Within r²SCAN, interstitial He in ScTi2Al5 [I4/mmm] is found to have a binding energy of one added He atom of -2.93 eV, a volume that one added He atom takes up of 8.0 Å³ and a change of the cell's net moment with one He atom added of 0.65 μB.

Within r2SCAN for the defects, against the other code's G0W0 band edges, Na2BaTa2O7 [I4/mmm] is found to have a p-type doping limit above G0W0's valence-band top of 2.23 eV.

Ca3Al2As4 [C2/c] was studied in HSE06, where its computed least direct gap equals 1.69 eV and its computed band gap with spin-orbit coupling equals 1.66 eV.

MgHf3Fe8 [R3m] was studied in PBEsol, where its magnetic moment equals 0.96 μB per atom.

Within r2SCAN+rVV10, Ag3PO4 [P-43n] is found to have a density of 6.49 g/cm³, an energy above competing phases of 10 meV/atom and a cohesive energy of 4.30 eV/atom. Measurements on it find a density of 6.37 g/cm³.

Within PBEsol, Ca5Ga2N4 [Cmce] is found to have a bulk modulus of 75 GPa.

Within r²SCAN, a DyPt2In(10-11) slab [P6_3/mmc] is found to have a work function of 3.39 eV.

Within r2SCAN+rVV10, Ba9Ge4O [I4/m] is found to have a density of 5.15 g/cm³, an energy above competing phases of 30 meV/atom and a cohesive energy of 3.75 eV/atom.

Within r²SCAN, beta-NaFeO2-type cadmium germanium nitride is found to have a density of 6.74 g/cm³ and a cohesive energy of 3.74 eV/atom.

Within HSE06, CaLaAlO4 [C2/m] is found to have a formation energy of -3.28 eV per atom.

Within r2SCAN+rVV10, a RbYO2(10-14) slab [R-3m] is found to have an ionization energy of 3.83 eV.

Within r2SCAN+rVV10, without spin-orbit coupling, over all directions, MgZnSi2P4 [I-4] is found to have an electron effective mass of 0.35 electron masses.

Within PBEsol, L12 scandium trialuminide is found to have a mean energy of a set of vacancies of 1.30 eV.

Nb2PtTe6 [C2/m] was studied in r2SCAN+rVV10, where its bulk modulus equals 33 GPa.

Within r²SCAN, Zr2Ta2C3 [R-3m] is found to have a bulk modulus of 244 GPa.

Within r2SCAN+rVV10, a LiGdTe2(10-17) slab [R-3m] is found to have a surface energy of 0.45 J/m².

Within RPBE against the same mixture relaxed again, Ca6ZrS8 [Fm-3m] (compare: mixture) is found to have an energy in RPBE above the mixture of its competing phases of -6 meV per atom.

Within r²SCAN, interstitial H in Hf5TiC5 [C2/m] is found to have a binding energy of one added H atom of 0.58 eV, a volume that one added H atom takes up of -0.1 Å³ and a change of the cell's net moment with one H atom added of 0.00 μB.

ZnBeGe2N4 [I-4] was studied in G0W0 from r2SCAN (with r2SCAN's spin-orbit coupling added), where its computed least direct gap by G0W0 with spin-orbit coupling equals 4.13 eV and its computed excess of the least direct gap over the band gap by G0W0 with spin-orbit coupling equals 0.00 eV.

Within r²SCAN, Sr2Pt7In12 [P-6] is found to have a formation energy of -0.67 eV per atom.

Within r²SCAN, Ta12Al3C8 [P6_3/mcm] is found to have a magnetic moment of 0.00 μB per atom.

Within RPA, on RPBE's structures, the (0001) surface of Ga2Hf5N3 [R-3m] is found to have an adsorption energy of CO in the RPA of -2.26 eV.

Within r²SCAN, a Fe3AlC(01-12) slab [R-3m] is found to have a surface energy of 2.42 J/m².

Within r²SCAN, olivine-type lithium magnesium orthophosphate is found to have a density of 3.01 g/cm³, an energy above competing phases of -19 meV/atom and a cohesive energy of 5.35 eV/atom.